Simulation summary

compound; case; theory; remark; solute-induced increase in specific grain boundary resistance [fΩ m²]; areal resistance [fΩ m²]; average reflection probability R [%]; Landauer conductance per unit area [×10¹⁵ S/m²]
S at the Σ13 (510)[001] symmetric tilt grain boundary in bcc Mo; interstitial, 3.95 solute atoms per nm²; LAK + Landauer transport; "the same calculation in r2SCAN missed its lab check on pure metals' clean boundaries; may not be converged"; 0.433; 1.06; 55.8; 0.5276
S at the asymmetric 52.2° grain boundary (3 -4 0)/(2 -11 10) (Σ75) in fcc Cu; lowest arrangement found, 4.17 solute atoms per nm²; PBEsol + Landauer transport; "the same calculation in r2SCAN missed its lab check on pure metals' clean boundaries; the solute changed the boundary's structure; a lower structure may exist"; 0.418; 0.613; 41.8; 0.6809
O at the Σ3 (111)[1-10] symmetric tilt grain boundary (coherent twin) in fcc Rh; interstitial, 1.33 solute atoms per nm²; PBEsol + Landauer transport; "the same calculation in r2SCAN missed its lab check on pure metals' clean boundaries; the solute hardly binds there; the solute's site lies off the boundary plane; may not be converged"; 0.0769; 0.155; 25.4; 1.642
sulfur on the Ru sublattice at the Σ3 (112)[1-10] symmetric tilt grain boundary in RuAl with the CsCl structure; boundary loaded with 2.29 solute atoms per nm²; LAK + Landauer transport; "the same calculation in r2SCAN missed its lab check on pure metals' clean boundaries; may not be converged"; 0.623; 1.32; 64.3; 0.4873
S at the Σ3 (112) symmetric tilt boundary with a [1-10] tilt axis in fcc iridium; replacing Ir, 5.52 solute atoms per nm²; PBEsol + Landauer transport; "the same calculation in r2SCAN missed its lab check on pure metals' clean boundaries; may not be converged"; 0.221; 0.784; 61.2; 0.7811
Al solute at the hcp Ru (21-31) twin boundary; replacing Ru, 1.07 solute atoms per nm²; PBEsol + Landauer transport; "the same calculation in r2SCAN missed its lab check on pure metals' clean boundaries; may not be converged"; 0.060; 0.827; 55.5; 0.6717
Ni_Si substitutional defect at the (101) twin boundary of MnP-type NiSi; boundary loaded with 0.99 solute atoms per nm²; PBEsol + Landauer transport; "the same calculation in r2SCAN missed its lab check on pure metals' clean boundaries; a lower structure may exist; may not be converged"; 0.64; 2.24; 58.6; 0.2614
interstitial C at the (211) twin boundary in θ-CuAl2; boundary loaded with 1.36 solute atoms per nm²; LAK + Landauer transport; "the same calculation in r2SCAN missed its lab check on pure metals' clean boundaries; may include another fault beside the boundary; may not be converged"; 0.108; 1.06; 49.6; 0.4699